Computed values

When a neutral Te-on-Se antisite in Pb2SeTe (Pmmn) (32-atom cell, from the pure elements) is calculated with LDA (remark: doubtful: it includes the strain energy of another functional's geometry), the defect formation energy is 0.3 eV.

We ran LDA on the (110) surface plane of Nb4NiRu5 (#12) (slab thickness = 8.0 Å) (remark: doubtful: it includes the strain energy of another functional's geometry) and found that its surface energy is 3.2 J/m².

We ran PBEsol on a neutral Sr vacancy in SrCaGaSi (Amm2) (28-atom cell) and found that its density of states within about 0.4 eV of the Fermi level is 0.481 states/eV per atom.

We ran PBEsol on neutral O_i in Co2NiRu (#123) (32-atom supercell, elemental reference states) and found that its defect formation energy is 0.5 eV.

We ran r²SCAN on CaN2SrZn (#107) and found that its bulk modulus is 79 GPa.

We ran r²SCAN on Bi2In2Sn (#12) (remark: doubtful: it includes the strain energy of another functional's geometry) and found that its energy of formation is 0.1 eV per atom.

When Te substituting for Br in Cs2PdI2Br4 (I4/mmm) (1 in 16) is calculated with r²SCAN+rVV10 (remark: doubtful), the substitution energy is 1.7 eV.

When Cd_In in InLaSc (#129) (1-in-8 replacement) is calculated with r²SCAN+D3(BJ)-ATM, the substitution energy is 0.8 eV.